Calculations on orthorhombic SnBa₃O (Imma) with r²SCAN with spin–orbit coupling (remark: The undoped crystal's own electrons and holes change the coefficient by 10 μV/K or more up to 10¹⁹ per cm³ at 300 K, up to 10²⁰ at 600 K and up to 10²⁰ at 900 K, and the second set's often at heavier doping and lower temperature too. Those values hang on the gap, and on giving electrons and holes the same relaxation time. r2SCAN can close a real gap) yield an undoped c-axis Seebeck coefficient at room temperature of 1 μV/K.
With HSE06 with spin–orbit coupling, we obtain for orthorhombic CuYCaSeS₂ (Cmcm) an intrinsic thermopower at 900 K of -283 μV/K.
With r²SCAN with spin–orbit coupling, we obtain for orthorhombic Mg₅BaSi₃ (Cmcm) (remark: The undoped crystal's own electrons and holes change the coefficient by 10 μV/K or more up to 10¹⁹ per cm³ at 300 K, up to 10²⁰ at 600 K and up to 10²⁰ at 900 K, and the second set's often at heavier doping and lower temperature too. Those values, of which some even have their sign reversed, hang on the overlap, and on giving electrons and holes the same relaxation time. r2SCAN can close a real gap. HSE06 gives these bands a gap of 0.07 eV) an undoped c-axis Seebeck coefficient at 900 K of -13 μV/K.
With HSE06 with spin–orbit coupling, we obtain for monoclinic HfAu₂Te₃ (C2/m) a Seebeck coefficient α (undoped, direction of maximum σ, T = 900 K) of -56 μV/K and a zero-doping Seebeck coefficient at 900 K in the second most conductive principal direction of -23 μV/K.
With r²SCAN with spin–orbit coupling, we obtain for monoclinic Mg₂Ba₂Sb₃ (C2/m) (remark: The undoped crystal's own electrons and holes change the coefficient by 10 μV/K or more up to 10¹⁸ per cm³ at 600 K and up to 10¹⁹ at 900 K, and the second set's often at heavier doping and lower temperature too. Those values hang on the gap, and on giving electrons and holes the same relaxation time. r2SCAN usually makes a gap too narrow. HSE06 gives these bands a gap of 0.68 eV) a Seebeck coefficient S of the undoped material at 900 K along the principal axis of lowest conductivity of -2 μV/K.
Calculations on orthorhombic Ru₂Si₃ (Pbcn) with r²SCAN with spin–orbit coupling (remark: The undoped crystal's own electrons and holes change the coefficient by 10 μV/K or more up to 10¹⁸ per cm³ at 900 K, and the second set's often at heavier doping and lower temperature too. Those values hang on the gap, and on giving electrons and holes the same relaxation time. HSE06 gives these bands a gap of 1.08 eV) yield an intrinsic Seebeck coefficient along the a axis at room temperature of 876 μV/K and an undoped thermopower at room temperature with ∇T along b of 1020 μV/K.
Calculations on hexagonal Na₂Se₂ (P6₃/mmc) with HSE06 with spin–orbit coupling yield an intrinsic Seebeck coefficient along the a axis at 600 K of -620 μV/K, an undoped c-axis Seebeck coefficient at 600 K of -629 μV/K and an undoped c-axis Seebeck coefficient at 900 K of -393 μV/K.
With HSE06 with spin–orbit coupling, we obtain for BaCaMgSb2 (Cmc21) an intrinsic thermopower at room temperature of -26 μV/K and an intrinsic thermopower at 600 K of -55 μV/K.
With r²SCAN with spin–orbit coupling, we obtain for rhombohedral Sb₂Se₃ (remark: The undoped crystal's own electrons and holes change the coefficient by 10 μV/K or more up to 10¹⁸ per cm³ at 300 K, up to 10¹⁹ at 600 K and up to 10²⁰ at 900 K, and the second set's often at heavier doping and lower temperature too. Those values hang on the gap, and on giving electrons and holes the same relaxation time. r2SCAN usually makes a gap too narrow. HSE06 gives these bands a gap of 0.19 eV) an intrinsic thermopower at 600 K of 3 μV/K and an intrinsic thermopower at 900 K of 24 μV/K.
With HSE06 with spin–orbit coupling, we obtain for rhombohedral Bi₂Ge₃Te₆ (R3̄m) an intrinsic thermopower at 600 K of 156 μV/K and an intrinsic thermopower at 900 K of 114 μV/K.
Calculations on tetragonal ZnNaAs (P4/nmm) with HSE06 with spin–orbit coupling yield an intrinsic thermopower at 600 K of -526 μV/K and an intrinsic thermopower at 900 K of -315 μV/K.
With r²SCAN with spin–orbit coupling, we obtain for hexagonal GaS (P6̄m2) an intrinsic Seebeck coefficient along the a axis at 900 K of -814 μV/K and an undoped c-axis Seebeck coefficient at 900 K of 836 μV/K.
With HSE06 with spin–orbit coupling, we obtain for HgP2 (Pna21) an intrinsic thermopower at 900 K of 27 μV/K.
Calculations on monoclinic Bi₂Te₂Se (P2₁/m) with HSE06 with spin–orbit coupling yield a zero-doping Seebeck coefficient at 600 K in the second most conductive principal direction of -28 μV/K.
With HSE06 with spin–orbit coupling, we obtain for CsAu(NH3) (C2/c) a zero-doping Seebeck coefficient at 600 K in the second most conductive principal direction of -41 μV/K.
With HSE06 with spin–orbit coupling, we obtain for rhombohedral Bi₃AsTe₆ (R3m) an intrinsic Seebeck coefficient along the a axis at room temperature of -11 μV/K, an intrinsic Seebeck coefficient along the a axis at 600 K of -17 μV/K, an intrinsic Seebeck coefficient along the a axis at 900 K of -30 μV/K, an undoped c-axis Seebeck coefficient at room temperature of 302 μV/K, an undoped c-axis Seebeck coefficient at 600 K of 227 μV/K and an undoped c-axis Seebeck coefficient at 900 K of 173 μV/K.
With HSE06 with spin–orbit coupling, we obtain for trigonal SnAs₄Te₇ (P3̄m1) an intrinsic thermopower at room temperature of 14 μV/K, an intrinsic thermopower at 600 K of 30 μV/K and an intrinsic thermopower at 900 K of 0 μV/K.
With r²SCAN with spin–orbit coupling, we obtain for hexagonal Al₂AuCuO₄ (P6̄m2) (remark: The undoped crystal's own electrons and holes change the coefficient by 10 μV/K or more up to 10¹⁸ per cm³ at 900 K, and the second set's often at heavier doping and lower temperature too. Those values hang on the gap, and on giving electrons and holes the same relaxation time. r2SCAN usually makes a gap too narrow. HSE06 gives these bands a gap of 2.11 eV) an intrinsic thermopower at 600 K of 23 μV/K.
With r²SCAN with spin–orbit coupling, we obtain for monoclinic HfCu₂S₃ (P2₁/m) (remark: The undoped crystal's own electrons and holes change the coefficient by 10 μV/K or more up to 10¹⁸ per cm³ at 600 K and up to 10¹⁹ at 900 K, and the second set's often at heavier doping and lower temperature too. Those values hang on the gap, and on giving electrons and holes the same relaxation time. r2SCAN usually makes a gap too narrow) an intrinsic thermopower at 900 K of 0 μV/K.
Calculations on Ag2Te2O7 (Imma) with HSE06 with spin–orbit coupling (remark: The holes are so heavy that they may hop rather than move in bands, which the calculation assumes) yield an intrinsic thermopower at 600 K of -494 μV/K and an intrinsic thermopower at 900 K of -349 μV/K.
Calculations on rhombohedral Sb₂Se₂S (R3̄m) with HSE06 with spin–orbit coupling yield an undoped c-axis Seebeck coefficient at room temperature of 59 μV/K.
Calculations on trigonal MoW₂S₆ (P3m1) with HSE06 with spin–orbit coupling yield an intrinsic thermopower at 600 K of -212 μV/K.
With HSE06 with spin–orbit coupling, we obtain for Sn5Se7 (C2/m) a Seebeck coefficient α (undoped, direction of maximum σ, T = 300 K) of -1 μV/K.
With r²SCAN with spin–orbit coupling, we obtain for BaAgNbS4 (P21/m) a Seebeck coefficient α (undoped, direction of maximum σ, T = 900 K) of 603 μV/K, a zero-doping Seebeck coefficient at 900 K in the second most conductive principal direction of 394 μV/K and a Seebeck coefficient S of the undoped material at 900 K along the principal axis of lowest conductivity of -172 μV/K.